Q: What does r²SCAN give for the (103) face of LaPt2Al2 (P4/nmm)?
A: The work function Φ is 3.84 eV.

Q: What does a search for surface states (r²SCAN) give for BeAl2SiN4 (Pc)?
A: The computed portion of the bandgap spanned by surface states is 2.24 eV, the computed intrusion of filled surface bands into the bulk gap is 0.47 eV and the computed energy depth to which empty surface states extend into the bandgap is 1.77 eV.